compound, symmetry, method, C 2p orbital occupancy per atom, DOS-weighted average of E − E_VBM over occupied C 2p states [eV], H 1s orbital occupancy per atom, DOS-weighted average of E − E_VBM over occupied H 1s states [eV], O 2p orbital occupancy per atom, DOS-weighted average of E − E_VBM over occupied O 2p states [eV]
C3H8N4O2S, P21/c, r2SCAN+rVV10, 1.8, -6.25, 0.5, -7.74, 4.7, -3.19